Q: What does PBEsol give for the MgO (B1) Σ3(775̄)/(1̄ 1̄ 11)[11̄0] ATGB (remark: from thin grains and few k-points, so it can be tenths of an eV off; the two grains' band edges are offset, which narrows the gap; a lower structure may exist)?
A: The highest occupied level relative to the bulk valence band maximum is 0.37 eV and the lowest empty level relative to the bulk conduction band minimum is -1.13 eV.

Task: estimate the r2SCAN result for the (201)[010] symmetric tilt grain boundary in rutile SnO2 (remark: from thin grains and few k-points, so it can be tenths of an eV off; the two grains' band edges are offset, which narrows the gap; may depend on the cell's size).
Answer: highest occupied level relative to the bulk valence band maximum -0.02 eV and lowest empty level relative to the bulk conduction band minimum -0.18 eV

Task: estimate the PBEsol result for the (031) twin boundary in the monoclinic phase of HfO₂ (remark: from thin grains and few k-points, so it can be tenths of an eV off).
Answer: highest occupied level relative to the bulk valence band maximum 0.21 eV and lowest empty level relative to the bulk conduction band minimum -0.26 eV

Q: What does r2SCAN give for the Σ3 (111)[1-10] symmetric tilt grain boundary in diamond-cubic C (remark: from thin grains and few k-points, so it can be tenths of an eV off)?
A: The highest occupied level relative to the bulk valence band maximum is 0.05 eV and the lowest empty level relative to the bulk conduction band minimum is 0.25 eV.

Q: What does r2SCAN give for the Σ33 (714)[11-2] symmetric tilt grain boundary in diamond-cubic Si (remark: from thin grains and few k-points, so it can be tenths of an eV off; may depend on the cell's size)?
A: The highest occupied level relative to the bulk valence band maximum is -0.04 eV and the lowest empty level relative to the bulk conduction band minimum is 0.17 eV.

Task: estimate the r2SCAN result for the rutile TiO₂ (112)[11̄0] symmetric tilt grain boundary (remark: from thin grains and few k-points, so it can be tenths of an eV off; may depend on the cell's size).
Answer: highest occupied level relative to the bulk valence band maximum -0.10 eV and lowest empty level relative to the bulk conduction band minimum 0.11 eV

Q: What does PBEsol give for the (001) twin boundary in the monoclinic phase of ZrO₂ (remark: from thin grains and few k-points, so it can be tenths of an eV off; may depend on the cell's size)?
A: The highest occupied level relative to the bulk valence band maximum is -0.10 eV and the lowest empty level relative to the bulk conduction band minimum is 0.22 eV.

Task: estimate the r2SCAN result for the Σ29 (520)[001] symmetric tilt grain boundary in diamond-cubic Ge (remark: from thin grains and few k-points, so it can be tenths of an eV off; may depend on the cell's size).
Answer: highest occupied level relative to the bulk valence band maximum -0.24 eV and lowest empty level relative to the bulk conduction band minimum 0.14 eV